Calculated properties

We ran r2SCAN + T-matrix and Boltzmann transport on a vacancy on Zn's site in wurtzite ZnO (P63mc) (charge -2, no free-carrier scattering, 1e20 defects/cm³) (remark: this method missed its lab check on dopants that give free carriers; the defect's scattering is probably a little low; the longest shear waves are probably too slow; a lower structure may have been missed; this charge state may not be the stable one; rough, as an atom is too loosely held to be harmonic) and found that its mean phonon-defect scattering rate τ⁻¹ at a frequency of 0.5 THz is 1.0 ns⁻¹ and its mean phonon-defect scattering rate τ⁻¹ at a frequency of 1 THz is 13 ns⁻¹.
When Cu on Si's site in 4H-SiC (P63mc) (4H polytype, hexagonal (h) Si site, neutral, 3 unpaired electrons, 1e20 defects/cm³) is calculated with r2SCAN + T-matrix and Boltzmann transport (remark: this method missed its lab check; leaves out scattering by the defect's spin or reorientation), the mean phonon-defect scattering rate τ⁻¹ at a frequency of 2 THz is 0.29 ns⁻¹, the mean phonon-defect scattering rate τ⁻¹ at a frequency of 3 THz is 2.2 ns⁻¹, the mean phonon-defect scattering rate τ⁻¹ at a frequency of 4 THz is 19 ns⁻¹, the mean phonon-defect scattering rate τ⁻¹ at a frequency of 6 THz is 190 ns⁻¹, the mean phonon-defect scattering rate τ⁻¹ at a frequency of 8 THz is 70 ns⁻¹ and the mean phonon-defect scattering rate τ⁻¹ at a frequency of 12 THz is 100 ns⁻¹.
When nickel substituting for magnesium (Ni_Mg) in rocksalt MgO (defect charge +2, concentration 1e20 cm⁻³, carrier-phonon scattering not included) is calculated with PBEsol (partly with r2SCAN force constants) + T-matrix and Boltzmann transport (remark: the same calculation in r2SCAN missed its lab check on dopants that give free carriers; the defect's scattering is probably a little low), the mean phonon-defect scattering rate τ⁻¹ at a frequency of 2 THz is 0.29 ns⁻¹, the mean phonon-defect scattering rate τ⁻¹ at a frequency of 3 THz is 1.7 ns⁻¹, the mean phonon-defect scattering rate τ⁻¹ at a frequency of 4 THz is 8.3 ns⁻¹, the mean phonon-defect scattering rate τ⁻¹ at a frequency of 6 THz is 92 ns⁻¹, the mean phonon-defect scattering rate τ⁻¹ at a frequency of 8 THz is 94 ns⁻¹ and the mean phonon-defect scattering rate τ⁻¹ at a frequency of 12 THz is 150 ns⁻¹.
When molybdenum substituting for indium (Mo_In) in zincblende InP (defect conc. 1E20/cm3, q = +1, 2 unpaired e⁻, excl. free-carrier scattering) is calculated with HSE06 (partly with r2SCAN force constants) + T-matrix and Boltzmann transport (remark: the same calculation in r2SCAN missed its lab check on dopants that give free carriers; the defect's scattering is probably a little low; leaves out scattering by the defect's spin or reorientation), the mean phonon-defect scattering rate τ⁻¹ at a frequency of 0.5 THz is 0.012 ns⁻¹, the mean phonon-defect scattering rate τ⁻¹ at a frequency of 1 THz is 0.37 ns⁻¹, the mean phonon-defect scattering rate τ⁻¹ at a frequency of 1.5 THz is 4.2 ns⁻¹, the mean phonon-defect scattering rate τ⁻¹ at a frequency of 2 THz is 22 ns⁻¹ and the mean phonon-defect scattering rate τ⁻¹ at a frequency of 3 THz is 36 ns⁻¹.
We ran HSE06 (partly with r2SCAN force constants) + T-matrix and Boltzmann transport on a copper interstitial defect (Cu_i) in B3 AlAs (defect charge +1, concentration 1e20 cm⁻³, carrier-phonon scattering not included) (remark: the same calculation in r2SCAN missed its lab check on dopants that give free carriers; the defect's scattering is probably a little low) and found that its mean phonon-defect scattering rate τ⁻¹ at a frequency of 0.5 THz is 0.016 ns⁻¹, its mean phonon-defect scattering rate τ⁻¹ at a frequency of 1 THz is 0.47 ns⁻¹, its mean phonon-defect scattering rate τ⁻¹ at a frequency of 1.5 THz is 10 ns⁻¹, its mean phonon-defect scattering rate τ⁻¹ at a frequency of 2 THz is 170 ns⁻¹, its mean phonon-defect scattering rate τ⁻¹ at a frequency of 3 THz is 69 ns⁻¹ and its mean phonon-defect scattering rate τ⁻¹ at a frequency of 4 THz is 110 ns⁻¹.
When boron substituting for aluminum (B_Al) in B3 AlP (electrically neutral, 1x10^20 defects/cc) is calculated with PBEsol (partly with r2SCAN force constants) + T-matrix and Boltzmann transport (remark: the same calculation in r2SCAN missed its lab check), the mean phonon-defect scattering rate τ⁻¹ at a frequency of 1 THz is 0.080 ns⁻¹, the mean phonon-defect scattering rate τ⁻¹ at a frequency of 1.5 THz is 0.48 ns⁻¹, the mean phonon-defect scattering rate τ⁻¹ at a frequency of 2 THz is 2.0 ns⁻¹, the mean phonon-defect scattering rate τ⁻¹ at a frequency of 3 THz is 21 ns⁻¹, the mean phonon-defect scattering rate τ⁻¹ at a frequency of 4 THz is 73 ns⁻¹ and the mean phonon-defect scattering rate τ⁻¹ at a frequency of 6 THz is 130 ns⁻¹.
When Nb on Si's site in β-Si3N4 (P63/m) (charge +1, no free-carrier scattering, 1e20 defects/cm³) is calculated with PBEsol (partly with r2SCAN force constants) + T-matrix and Boltzmann transport (remark: the same calculation in r2SCAN missed its lab check on dopants that give free carriers; the defect's scattering is probably a little low; this method makes the pure crystal's conductivity far too high), the mean phonon-defect scattering rate τ⁻¹ at a frequency of 2 THz is 3.3 ns⁻¹, the mean phonon-defect scattering rate τ⁻¹ at a frequency of 3 THz is 50 ns⁻¹, the mean phonon-defect scattering rate τ⁻¹ at a frequency of 4 THz is 230 ns⁻¹, the mean phonon-defect scattering rate τ⁻¹ at a frequency of 6 THz is 160 ns⁻¹, the mean phonon-defect scattering rate τ⁻¹ at a frequency of 8 THz is 120 ns⁻¹ and the mean phonon-defect scattering rate τ⁻¹ at a frequency of 12 THz is 97 ns⁻¹.
When a silicon interstitial defect (Si_i) in zincblende AsGa (F-43m, cubic) (defect charge +2, concentration 1e20 cm⁻³, carrier-phonon scattering not included) is calculated with r2SCAN + T-matrix and Boltzmann transport (remark: this method missed its lab check on dopants that give free carriers; the defect's scattering is probably a little low), the mean phonon-defect scattering rate τ⁻¹ at a frequency of 0.5 THz is 0.010 ns⁻¹, the mean phonon-defect scattering rate τ⁻¹ at a frequency of 1 THz is 0.22 ns⁻¹, the mean phonon-defect scattering rate τ⁻¹ at a frequency of 1.5 THz is 2.7 ns⁻¹, the mean phonon-defect scattering rate τ⁻¹ at a frequency of 2 THz is 33 ns⁻¹, the mean phonon-defect scattering rate τ⁻¹ at a frequency of 3 THz is 67 ns⁻¹ and the mean phonon-defect scattering rate τ⁻¹ at a frequency of 4 THz is 230 ns⁻¹.